DFT results

Crystal & Symmetry & Method & Result & expt. \\
\hline
WCs$_{3}$Cl$_{8}$ & Cmc2$_{1}$ & r2SCAN+U+rVV10 & net magnetization 0.08 μ_B/atom & - \\
PrNdO$_{2}$CN$_{2}$ & P3m1 & r2SCAN meta-GGA & atomic volume 15.9 Å3/atom & - \\
MoIn$_{6}$O$_{12}$ & R$\bar{3}$ & r2SCAN meta-GGA & effective mass of electrons in the (001) plane 5.4 m0; c-axis electron effective mass 3.5 m0 & - \\
Bi$_{4}$Y$_{5}$P & I4/m & HSE06 hybrid DFT & calculated SOC-corrected band gap 0.00 eV & - \\
Li5TiCl8 & Cmmm & HSE06 hybrid DFT & calculated smallest valence-to-conduction band separation at the same k-point 2.95 eV & - \\
Au$_{2}$AgCa & Cmcm & r2SCAN meta-GGA & lightness in the CIE L*a*b* color space 90; redness (a*) -2; CIELAB b* (+ yellow, − blue) 6; CIELAB chroma 7 & - \\
Ir$_{2}$V$_{3}$Ta$_{3}$ & R32 & r2SCAN meta-GGA & partial DOS of Ta 5d states at E$_{F}$ per eV and Ta atom 0.27; partial DOS of V 3d states at E$_{F}$ per eV and V atom 0.63; partial DOS of Ir 5d states at E$_{F}$ per eV and Ir atom 0.20 & - \\
C$_{12}$H$_{14}$ClN$_{3}$ & P$\bar{1}$ & HSE06 hybrid DFT & calculated smallest valence-to-conduction band separation at the same k-point 2.47 eV; calculated SOC-corrected band gap 2.46 eV & - \\
Bi$_{3}$TiLa & Pbcm & r2SCAN+rVV10 & DOS(E$_{F}$) 0.44 per eV per atom & - \\
AlAcI & P$\bar{3}$m1 & HSE06 hybrid DFT & calculated bandgap 0.00 eV & - \\
Au$_{2}$CaBa$_{2}$ & P4/mbm & r2SCAN meta-GGA & reflectivity for light of wavelength 450 nm 56 %; reflectivity for light of wavelength 550 nm 64 %; reflectivity for light of wavelength 633 nm 63 %; reflectivity for light of wavelength 650 nm 64 % & - \\
MgMn$_{2}$Fe$_{2}$P$_{4}$O$_{16}$ & Pm & r2SCAN+U & shortest P–O bond length 1.50 Å; shortest Fe–O bond length 1.92 Å; shortest Mn–O bond length 1.94 Å; shortest Mg–O bond length 1.95 Å & - \\
Zn$_{6}$RuCa$_{2}$ & P$\bar{3}$m1 & r2SCAN meta-GGA & DOS(E$_{F}$) 0.38 per eV per atom & - \\
WLa$_{2}$O$_{6}$ & P2/c & r2SCAN + spin-orbit coupling & spin splitting ΔE$_{VB}$ 0.00 meV; k-linear spin-splitting coefficient of the valence band 0.00 eV Å; spin splitting Δ$_{CB}$ 0.00 meV; CB spin-splitting coefficient α 0.00 eV Å & - \\
CoFeB & Fmmm & r2SCAN meta-GGA & calculated bandgap 0.00 eV & - \\
OsYbB$_{4}$ & Pbam & r2SCAN meta-GGA & absolute value of the spin moment μ$_{S}$ at the Yb site (SOC included) 0.23 μB & - \\
RuPb$_{3}$O$_{7}$ & Cmmm & r2SCAN meta-GGA & ruthenium electric field gradient (V$_{zz}$) -5.98 ×10²¹ V/m²; EFG asymmetry (Ru) 0.14; magnitude of the Ru quadrupole coupling constant 66.5 MHz; highest nuclear quadrupole resonance frequency of ruthenium 19.9 MHz & - \\
Mg8Ag2In & C2/m & r2SCAN meta-GGA & partial DOS of Ag 4d states at E$_{F}$ per eV and Ag atom 0.019; partial DOS of In 5s states at E$_{F}$ per eV and In atom 0.071; partial DOS of In 5p states at E$_{F}$ per eV and In atom 0.57 & - \\
AlZnZrMg & Pmmm & r2SCAN meta-GGA & shortest Mg–Zn bond length 2.89 Å; shortest Zr–Al bond length 2.89 Å & - \\
Pt$_{2}$ZrSc$_{2}$ & P4/mbm & r2SCAN meta-GGA & ρλ figure of merit along the worst transport axis 16.6 ×10⁻¹⁶ Ω m² & - \\
Al$_{8}$LaSr$_{3}$ & R3m & r2SCAN meta-GGA & imaginary part of the dielectric constant due to interband transitions at 3 eV 13; imaginary part of the dielectric constant due to interband transitions at 5 eV 5.8 & - \\
V$_{2}$La$_{2}$N$_{5}$ & P1 & r2SCAN meta-GGA & effective hole mass 21° away from the [10$\bar{1}$] direction 6.1 m0; effective hole mass 5° away from the [111] direction 12 m0; effective hole mass 25° away from the [1$\bar{1}$1] direction 17 m0 & - \\
ZnMnSe2 & R3m & r2SCAN meta-GGA & pressure derivative of the band gap 48.7 meV/GPa; calculated ∂E$_{g}$/∂(ln V) -2.82 eV; calculated a$_{V}$ (lowest direct gap) -2.94 eV; relative change in magnetic moment per unit volumetric strain, (dM/M)/(dV/V) 0.17; bulk modulus B 57.9 GPa & Zn0.5Mn0.5Se (alloy): bulk modulus 55 GPa (ultrasonic) \\
spinel cobalt(II,III) sulfide & - & r2SCAN meta-GGA & Bader partial charge averaged over Co sites 0.82 e; Bader partial charge averaged over S sites -0.61 e & - \\